NaLiBe2As2 in P-3m1 by PBEsol -> elastic Debye temperature 429.6 K
Cs2Fe4Sb3P in Amm2 by PET-OMat-S (machine-learned potential) -> elastic Debye temperature 153.4 K
trigonal Sn₂PbP₂Se₆ in P-3 by PET-OMAD-S (machine-learned potential) -> elastic Debye temperature 160.2 K
cubic Zn₃CuO₄ in Pm-3m by SevenNet-l3i5 (machine-learned potential) -> elastic Debye temperature 442.7 K
ZrRh in Cmcm by PBEsol -> elastic Debye temperature 312.0 K; vs experiment: ZrRh (phase not stated): Debye temperature 300 K (calorimetric)
monoclinic Sc₃GeTe₂ in C2/c by PBEsol -> elastic Debye temperature 328.4 K
tetragonal Ni₂GaSi in P4/mmm by PBEsol -> elastic Debye temperature 378.3 K
monoclinic MgIrP in P2₁/c by PBEsol -> elastic Debye temperature 354.1 K
monoclinic Ga₄Al₂AsSb₅ in C2 by PET-OMAD-S (machine-learned potential) -> elastic Debye temperature 258.8 K
monoclinic Cd₂Zn₂S₃Se in Cm by Stillinger-Weber (force field) -> elastic Debye temperature 320.8 K
Sn2AsTe in R3m by PBEsol -> elastic Debye temperature 185.8 K
orthorhombic Cs₄Mg₂SnSi in Amm2 by HSE06 -> elastic Debye temperature 114.7 K
Al3N2As in Cmc21 by MACE-MPA-0 (machine-learned potential) -> elastic Debye temperature 550.1 K
orthorhombic CdSiSbAs in I2₁2₁2₁ by r²SCAN -> elastic Debye temperature 261.8 K
monoclinic BaAs₂P in C2/m by PBEsol -> elastic Debye temperature 239.1 K
triclinic SrAgAuSiTe₃Se in P1 by PET-OMat-S (machine-learned potential) -> elastic Debye temperature 122.0 K
rhombohedral LaY₃Hf₃ZrO₁₄ in R-3m by SevenNet-0 (machine-learned potential) -> elastic Debye temperature 482.0 K
monoclinic In₄Ga₂SbP₅ in C2/m by PET-OMat-S (machine-learned potential) -> elastic Debye temperature 261.9 K
orthorhombic ZrTiAs₂Te₂ in Imm2 by PBEsol -> elastic Debye temperature 370.8 K
monoclinic In₆P₅As in C2 by SevenNet-l3i5 (machine-learned potential) -> elastic Debye temperature 292.6 K
hexagonal FrSnAs in P6₃mc by PBEsol -> elastic Debye temperature 157.2 K
monoclinic Mg₃HfTi₂N₆ in C2/m by PBEsol -> elastic Debye temperature 779.5 K
monoclinic KRb₅Au₂Br₄ in C2/m by HSE06 -> elastic Debye temperature 119.8 K
orthorhombic Y₂ScIrGa₃Ge₂ in Amm2 by r²SCAN -> elastic Debye temperature 371.6 K
rhombohedral BaPdGe₂ in R-3m by PBEsol -> elastic Debye temperature 223.7 K
HfZrAg in I4mm by PBEsol -> elastic Debye temperature 267.5 K
monoclinic ZrGe₃O₈ in P2 by rigid-ion Morse (force field) -> elastic Debye temperature 694.9 K
Cs2AsP2 in C2/m by PET-OMat-S (machine-learned potential) -> elastic Debye temperature 138.9 K
Cu4Ag4Al in Cm by PET-OMat-S (machine-learned potential) -> elastic Debye temperature 243.4 K
rhombohedral Cd₄Al₃GaAs₄S₄ in R3m by SevenNet-0 (machine-learned potential) -> elastic Debye temperature 236.2 K
monoclinic Ba₄SiCl₄ in C2/m by PBEsol -> elastic Debye temperature 149.6 K
NaLi3S4 in C222 by MACE-MPA-0 (machine-learned potential) -> elastic Debye temperature 302.3 K